First-principles data

When the etch step (*Si)2(*SiF)SiF + MeOH(g) → (*Si)2(*SiF)Si(OCH3) + HF(g) (MeOH replacing F) on F-terminated Si(100)-(2×1) (one F per dimer atom) (computational cell spanning 1.18 nm² in the surface plane) is calculated with HSE06-D3(BJ)//r2SCAN+rVV10 with a CCSD(T) cluster correction (remark: r2SCAN+rVV10 missed its lab check on barriers), the activation barrier relative to the adsorbed reactants is 0.96 eV, the energy of the transition state with respect to the infinitely separated reactants is 0.47 eV, the backward activation energy Ea,b (adsorbed products as reference) is 0.85 eV and the overall energy barrier (largest increase from any state to a subsequent one, including desorption) is 0.96 eV.
When the reaction Ge2H6(g) → GeH3* + GeH3* (dissociative adsorption) at the two atoms of one dimer (bare Ge and bare Ge) on otherwise Cl-terminated Ge(001)-(2×1) (cell cross-section 2.56 nm² parallel to the surface) is calculated with HSE06-D3(BJ)//r2SCAN+rVV10 (remark: r2SCAN+rVV10 missed its lab check on barriers; a lower path may exist), the activation barrier relative to the adsorbed state is 1.06 eV, the ETS − E(separated reactants) is 0.05 eV and the backward reaction barrier is 2.48 eV.
We ran RPBE//r2SCAN+rVV10 on the reaction N-H* + SiH2Cl2 → N-SiH2Cl* + HCl (first ligand exchange) on AlN(10-10) fully covered by NH2 on the top Al sites and H on the top N sites, one per site (cell cross-section 0.93 nm² parallel to the surface) (remark: r2SCAN+rVV10 missed its lab check on barriers; a barrierless path may exist; a higher saddle may lie on the way; the saddle may be that of another motion) and found that its activation barrier relative to the adsorbed state is 0.82 eV, its ETS − E(separated reactants) is 1.11 eV, its reverse activation energy from an intermediate is 0.95 eV and its overall energy barrier including desorption (largest rise from any state to a later one) is 1.11 eV.
When the reaction O-H* + HfCl4 → O-HfCl3* + HCl (first ligand exchange) on hydroxylated monoclinic ZrO2(001), with 7.5 bridging OH per nm² (1.07 nm² cell) is calculated with RPBE//r2SCAN+rVV10 (remark: r2SCAN+rVV10 missed its lab check on barriers; a higher saddle may lie on the way; a lower path may exist; the saddle covers only a later part of the step), the activation barrier relative to the adsorbed state is 1.56 eV, the ETS − E(separated reactants) is 0.97 eV and the energy barrier of the reverse surface reaction, from adsorbed products is 0.70 eV.
We ran r2SCAN+rVV10 on the reaction C2H5S* → C2H5* + S* at a full inhibitor layer of diethyl sulfide (bound by Et2S → C2H5S* + C2H5*; 2.6 per nm²) on bare Mo(110) surface (cell footprint 1.54 nm²) (remark: this method missed its lab check on layers' densities and losses; other bonds change too; the reference surface relaxed to a lower form) and found that its energy barrier to reaction is 0.53 eV.
We ran RPBE//r2SCAN+rVV10 on the reaction Si-H* + SiH2Cl2 → Si-SiH2Cl* + HCl (ligand exchange on a hydrogen-ended surface) on Si0.5Ge0.5(100)-(2×1), with one H on each dimer atom (1.22 nm² cell) (remark: not checked against measurements; one random arrangement of the alloy) and found that its activation barrier relative to the adsorbed state is 2.02 eV, its ETS − E(separated reactants) is 2.29 eV, its energy barrier of the reverse surface reaction, from adsorbed products is 1.17 eV and its overall energy barrier including desorption (largest rise from any state to a later one) is 2.29 eV.
We ran HSE06-D3(BJ)//r2SCAN+rVV10 on the reaction BH3(g) → BH2* + H* (dissociative adsorption) at the two atoms of one dimer (bare Si and bare Si) on clean Si(001)-(2×1) with one subsurface Sb atom just below the reaction site (cell cross-section 2.36 nm² parallel to the surface) (remark: r2SCAN+rVV10 missed its lab check on barriers; a barrierless path may exist; its electronic state is in doubt) and found that its activation barrier relative to the adsorbed state is 0.10 eV, its ETS − E(separated reactants) is -1.92 eV and its backward reaction barrier is 0.01 eV.
We ran RPBE//r2SCAN+rVV10 on the reaction NH3(g) → NH2* + H* (dissociative adsorption; NH2 goes to the Si atom and H to the C atom) at an atom of a step's edge and a top atom bonded to it (bare C and bare Si) on otherwise hydrogen-covered (0001) face of 4H-SiC with bilayer steps (cell cross-section 2.62 nm² parallel to the surface) (remark: r2SCAN+rVV10 missed its lab check on barriers) and found that its activation barrier relative to the adsorbed state is 0.69 eV, its ETS − E(separated reactants) is -0.51 eV and its backward reaction barrier is 2.32 eV.
We ran ωB97M-V//r2SCAN+rVV10 on the reaction OH* + PhSH → SPh* + H2O (PhSH = benzenethiol) on OH-terminated amorphous Al2O3 (7.2 OH nm⁻²) (cell footprint 1.11 nm²) (remark: r2SCAN+rVV10 missed its lab check on barriers; a lower path may exist; one patch of a glass that a learned potential made; the slab has a lower form) and found that its activation energy from the adsorbed state is 0.84 eV and its energy of the transition state with respect to the separated reactants is -0.29 eV.
We ran rev-vdW-DF2//r2SCAN+rVV10 on the reaction O-H* + HfCl4 → O-HfCl3* + HCl on OH-terminated amorphous HfO2 (6.7 OH nm⁻²) (cell footprint 1.19 nm²) (remark: r2SCAN+rVV10 missed its lab check on barriers; one patch of a glass that a learned potential made) and found that its activation energy from the adsorbed state is 1.05 eV and its energy of the transition state with respect to the separated reactants is -1.31 eV.
When the reaction CH3S* + H2 → MeSH + H* at a full inhibitor layer of methanethiol (bound by MeSH → CH3S* + ½ H2; 6.1 per nm²) on bare Cu(111) (1.48 nm² cell) is calculated with optB88-vdW//r2SCAN+rVV10 (remark: r2SCAN+rVV10 missed its lab check on layers' densities and losses; a higher saddle may lie on the way), the activation energy from the adsorbed state is 1.08 eV and the energy of the transition state with respect to the separated reactants is 1.01 eV.
When the reaction pyrrole → NC4H4* + H* (by N-H scission, opening one of the surface's Si-O bonds) on methylated amorphous SiO2 (a model of SiOCH), with 2.8 Si-CH3 and 1.4 OH per nm² (1.45 nm² cell) is calculated with r2SCAN+rVV10 (remark: this method missed its lab check on barriers; one patch of a glass that a learned potential made; the slab may have a lower form), the activation energy from the adsorbed state is 2.12 eV and the energy of the transition state with respect to the separated reactants is 1.43 eV.
We ran RPBE//r2SCAN+rVV10 on the reaction B2H6(g) → BH3* + BH3(g) (dissociative adsorption; one BH3 stays on the Si atom) at the two atoms of one dimer (bare Si and bare P) on otherwise H-terminated Si(001)-(2×1) (cell cross-section 2.36 nm² parallel to the surface) (remark: r2SCAN+rVV10 missed its lab check on barriers; a lower path may exist; no saddle was found) and found that its activation barrier relative to the adsorbed state is 1.08 eV and its overall energy barrier including desorption (largest rise from any state to a later one) is 1.25 eV.
We ran r2SCAN+rVV10 on the reaction Si-N + H2 → Si-H + H-N of one molecule with one Si-N bond in non-crystalline Si3N4 (for the bond with the lowest-energy transition state found) (remark: barely checked against measurements; a learned potential made the glass; probably about 0.2 eV too low, to judge by coupled cluster on molecules) and found that its energy barrier relative to the most stable pre-reaction complex at the bond is 0.65 eV.
When the reaction HfCp(NMe2)3 → Hf(C5H5)(NMe2)2* + NMe2* (HfCp(NMe2)3 = (cyclopentadienyl)tris(dimethylamido)hafnium) on bare Ru(0001) (1.01 nm² cell) is calculated with r2SCAN+rVV10 (remark: this method missed its lab check on barriers; crowded by its periodic images), the activation energy from the adsorbed state is 0.97 eV and the energy of the transition state with respect to the separated reactants is -2.49 eV.
We ran rev-vdW-DF2//r2SCAN+rVV10 on the reaction aniline → C6H6N* + H* (by C-H scission, on the surface's metal atoms) on clean (100)-oriented TiN surface (cell footprint 1.16 nm²) (remark: r2SCAN+rVV10 missed its lab check on barriers) and found that its activation energy from the adsorbed state is 1.59 eV and its energy of the transition state with respect to the separated reactants is 0.42 eV.
We ran ωB97M-V//r2SCAN+rVV10 on the ligand transfer F* + Hhfac → hfac* + HF, which hands hfac to a top Hf atom (originally bonded to 6 F) on HfF4(-111) (simulation cell with a 1.78 nm² cross-section parallel to the surface) (remark: r2SCAN+rVV10 missed its lab check on barriers) and found that its activation barrier relative to the adsorbed state is 0.79 eV, its ETS − E_separated reactants is -0.34 eV, its transition-state energy relative to the adsorbed products is 0.83 eV and its overall barrier including desorption (largest rise from any state to a later one) is 0.79 eV.
When the reaction O-GaMe2* + H2O → O-GaMe(OH)* + CH4 (co-reactant's ligand exchange; following O-H* + GaMe3 → O-GaMe2* + CH4; the grafted Ga is bonded to one O and one OH of the surface) on hydroxylated rutile SnO2(110) with terminal OH at 4.7 nm⁻² and bridging OH at 4.7 nm⁻² (cell cross-section 1.29 nm² parallel to the surface) is calculated with RPBE//r2SCAN+rVV10 (remark: r2SCAN+rVV10 missed its lab check on barriers; sensitive to the slab's thickness), the activation barrier relative to the adsorbed state is 1.30 eV, the ETS − E(separated reactants) is 0.97 eV and the reverse activation energy from an intermediate is 2.22 eV.
We ran r2SCAN+rVV10 on the reaction O-H* + SnBr4 → O-SnBr3* + HBr (first ligand exchange) on β-Ga2O3(010), hydroxylated, terminal OH 5.8 nm⁻², bridging OH 5.8 nm⁻² (cell cross-section 1.37 nm² parallel to the surface) (remark: this method missed its lab check on barriers; a higher saddle may lie on the way; a lower path may exist) and found that its activation barrier relative to the adsorbed state is 1.51 eV, its ETS − E(separated reactants) is -0.20 eV, its reverse activation energy from an intermediate is 1.44 eV and its overall energy barrier including desorption (largest rise from any state to a later one) is 1.68 eV.
When the reaction B-C + H2 → B-H + H-C of one molecule with one B-C bond in amorphous SiBCN containing 8 atomic percent hydrogen (modeled as Si28B24N54C8H10) (for the bond with the lowest-energy transition state found) is calculated with r2SCAN+rVV10 (remark: barely checked against measurements; the glass is a bond-switching model; this glass's gap and easiest reactions may be those of defects; probably about 0.2 eV too low, to judge by coupled cluster on molecules), the energy barrier relative to the most stable pre-reaction complex at the bond is 0.61 eV.
We ran HSE06-D3(BJ)//r2SCAN+rVV10 on the reaction NH3(g) + CH3* → NH2* + CH4(g) (exchange with a surface group; the molecule's H atom bonds to the surface group's C atom, and the rest of the molecule stays on the surface) at a surface Ga atom on otherwise clean Al0.5Ga0.5N(10-10) (a neighbouring N bears H, 1.27 nm² cell) (remark: not checked against measurements; a higher saddle may lie on the way; one random arrangement of the alloy; the barrier may be largely the molecule's release from another site; the saddle covers only a later part of the step) and found that its activation barrier relative to the adsorbed state is 1.49 eV, its ETS − E(separated reactants) is -0.11 eV and its energy barrier of the reverse surface reaction, from adsorbed products is 0.59 eV.
When the reaction Ru(dmbd)(CO)3 → C9H9O3Ru* + H* (by C-H scission; Ru(dmbd)(CO)3 = tricarbonyl(2,3-dimethylbutadiene)ruthenium) on amorphous WO3 with 4.1 OH per nm² (a model of tungsten's native oxide) (1.46 nm² cell) is calculated with HSE06-D3(BJ)//r2SCAN+rVV10 (remark: r2SCAN+rVV10 missed its lab check on barriers; one patch of a glass that a learned potential made), the activation energy from the adsorbed state is 1.82 eV and the energy of the transition state with respect to the separated reactants is 1.12 eV.
We ran HSE06-D3(BJ)//r2SCAN+rVV10 with a CCSD(T) cluster correction on the reaction CH3* + H* → CH4(g) (recombinative desorption) at two bonded surface atoms (Ge-CH3 and Sn-H) on otherwise hydrogen-terminated Ge(110) surface (cell cross-section 1.36 nm² parallel to the surface) (remark: r2SCAN+rVV10 missed its lab check on barriers; a higher saddle may lie on the way; the surface rearranged as it relaxed) and found that its ΔE‡ is 2.35 eV and its energy barrier of the reverse surface reaction, from adsorbed products is 1.87 eV.
When the reaction HfCl4 → HfCl3* + Cl* (dissociative adsorption) on GaAs(110) surface, no adsorbates or surface termination groups (cell cross-section 1.35 nm² parallel to the surface) is calculated with RPBE//r2SCAN+rVV10 (remark: r2SCAN+rVV10 missed its lab check on barriers), the activation barrier relative to the adsorbed state is 0.34 eV, the ETS − E(separated reactants) is 0.54 eV, the reverse activation energy from an intermediate is 0.04 eV and the maximum uphill energy along the reaction pathway, from any state to any later one is 0.63 eV.